[DD-PBE0 on HSE06 geometries] monoclinic HfO2, substitutional Co impurity at the Hf site (CoHf), charge +1, spin 1, about C1 symmetry, nucleus: O with 1 Co at 1.97 Å and 2 Hf at 2.36 to 2.37 Å, 1.97 Å from the atom with the most spin (remark: a lower, rearranged state exists; the ground state is unsure): isotropic ¹⁷O hyperfine constant A_iso = -27.8 MHz, axial component of the ¹⁷O hyperfine tensor, (A∥ − A_iso)/2 = -64.6 MHz, ¹⁷O quadrupolar coupling constant CQ = -13.0 MHz, atomic spin population (Voronoi partitioning) = 0.869 electrons